| Formula | Space group | Case | Theory | Remark | Result |
|---|---|---|---|---|---|
| 4H-SiC | - | pair made of vanadium substituting for silicon and the carbon vacancy, on the hexagonal site of C and the hexagonal site of Si, net spin 1 μB at charge 0 and 0 μB at charge -1 | r2SCAN + one-dimensional multiphonon theory with HSE06 coupling | the spin is unsure; from an extrapolated curve; other routes probably dominate; such values missed their lab check badly, and real capture can be far faster | direct multiphonon hole capture cross-section at room temperature, charge state -1 3.3e-17 cm² |
| Pt growth on Pt(111) by thermal ALD with alternating pulses of Pt(acac)2 and O2 | - | doses: 10 Pa for 2 s then 100 Pa for 10 s, with 5 s purges, acac: acetylacetonate | a mean-field microkinetic model on r2SCAN+rVV10//rev-vdW-DF2 (worse than guessing on published processes) | this model missed its lab check; the model has no sink for the precursor's carbon, so any that stays limits growth; no sign that the precursor is stable | ALD process window, max. temperature (50–400 °C scanned) 400 °C |
| diamond cubic Si | Fd-3m | Au_Si-Sb_Si pair, in its lowest form at each charge | DD-r2SCAN | the spin is unsure | defect relaxation volume for q = 0 14.2 Å3; minimum dE_f/dε over defect orientations for biaxial tensile strain in the (001) plane, charge state 0 -234 meV/%; maximum dE_f/dε over defect orientations for biaxial tensile strain in the (001) plane, charge state 0 -49 meV/%; dE_f/dε for uniaxial stress ∥ [110] (ε > 0 in tension, q = 0, min. over orientations) -129 meV/%; strain sensitivity of the defect formation energy under [110] uniaxial tensile stress, signed maximum over orientations (q = 0) 18 meV/% |
| zinc-blende AlAs | F-43m | Ti_Al, net spin 0 μB at charge +1 and 1 μB at charge 0 | DFT-r2SCAN | such energies were too low in their lab check | vertical emission energy for radiative electron capture at charge state +1 0.91 eV; vertical defect-to-conduction-band transition energy, initial charge 0 1.21 eV; vertical PL energy, valence band hole captured by the defect at q = 0 0.60 eV; vertical valence-band-to-defect transition energy, initial charge +1 0.90 eV |
| rearranged fluorinated wurtzite-type ZnO(10-10) with surface F, after 2-for-1 replacement of oxygen by fluorine (4.5 O replaced per nm²) | - | 1.34 nm² cell | r2SCAN+rVV10 | a rebuilt layer, which a real surface needn't reach | avg. Bader charge of added F (bonded to 3 Zn, ≥1 of them > 0.6 Å above it) -0.78 e; average F-Zn bond length for added F bonded to 3 Zn (at least one of them more than 0.6 Å above the F) 2.076 angstrom |
| diamond(111), with one H on each top C atom, after replacing 18.3 H per nm² by F | - | reaction H(surface) + 1/2 F2(g) → F(surface) + 1/2 H2(g), 0.88 nm² cell | HSE06//r2SCAN+rVV10 | r2SCAN+rVV10 missed its lab check on metals | average reaction energy from zero to this coverage -1.54 eV |
| scission of surface-bound Al(CH3)2F into surface-bound Al(CH3)F and CH3 on Rh(211) | - | - | harmonic transition-state theory on RPBE//rev-vdW-DF2 | - | log10 of the forward rate constant in s⁻¹ at 200 °C 12.2; log10 of the forward rate constant in s⁻¹ at 300 °C 12.2; log10 of the forward rate constant in s⁻¹ at 400 °C 12.3; log₁₀(k_−1/s⁻¹), reverse step, per site with θ = 1 for each reacting adsorbate, T = 300 °C 10.9; log10 of the reactive uptake coefficient per gas-surface collision at T = 300 °C 0.0 |
| cubic BN | F-43m | V_N-H_i pair, charge +1, spin 1/2, about C3v symmetry, nucleus: B with 4 N at 1.56 Å, 3.12 Å from the atom with the most spin, mean of 3 alike | DFT-HSE06 | in a test radical the isotropic part was over 25% off the all-electron value | isotropic component of the boron-11 hyperfine interaction 5.66 MHz; dipolar hyperfine coupling T of ¹¹B (A∥ = a_iso + 2T) 0.69 MHz |
| amorphous In-Ga-Zn oxide (In:Ga:Zn = 2:1:3) | - | Zn atom (bonded to 4 O; 3.10 Å from the defect) at an O vacancy (charge 0; the missing O was bonded to 2 In and 2 Zn; nearest metals In at 1.3 Å, Zn at 2.1 Å, In at 2.4 Å, Zn at 3.1 Å and Zn at 3.1 Å) | HSE06 on r2SCAN geometries | such values missed their lab check; a learned potential made the glass | ⁶⁷Zn NMR quadrupolar coupling parameter C_Q 15.7 MHz |
| amorphous In-Ga-Zn oxide (In:Ga:Zn = 2:3:1) | - | O vacancy with one H 2.3 Å away (charge 0; as H on metal; the missing O was bonded to 2 In and 1 Ga; the metals nearest to the vacant site are Ga at 1.7 Å, In at 1.8 Å, In at 2.5 Å, Ga at 2.9 Å and Zn at 3.1 Å) | DFT-r2SCAN | not checked against measurements; a learned potential made the glass; this form is never the stable one in HSE06 | standard deviation σ of the entire In, Ga and H hyperfine pattern in ESR 142.1 mT; square root of the second central moment of the full EPR spectrum due to In, Ga and H hyperfine interactions without the nucleus contributing most 49.2 mT; participation ratio P of the spin distribution (~170-atom cell, whole cell = 1) 0.059 |
| non-crystalline In–Ga–Zn oxide with [In]:[Ga]:[Zn] = 1:3:6 | - | Ga atom (bonded to 4 O; 3.61 Å from the defect) at interstitial H (charge +1; as a hydroxyl; nearest metals Ga at 2.5 Å, Zn at 2.6 Å, In at 3.0 Å, Zn at 3.0 Å and Zn at 3.1 Å) | DFT-r2SCAN | not checked against measurements; a learned potential made the glass; without the cell's charged background, about 0.2 eV higher per unit of positive charge; with the core hole its sign may differ | initial-state Ga 1s core-level shift (CLS) from the mean Ga binding energy in the defect-free film 0.34 eV; initial-state ΔBE(Ga 1s) vs. the same atom without the defect 0.10 eV |
| pristine (111) facet of Ag | - | ordered monolayer of the alcohol C10H5F17O (R-OH → RO* + ½ H2, R = 1H,1H,2H,2H-perfluorodecyl), 3.47 molecules per nm², 1 per cell | optB88-vdW on rev-vdW-DF2 geometries | this kind of calculation missed its lab check; such changes were mostly too negative; noisy by about 0.05 eV | work function change upon coating 1.29 eV |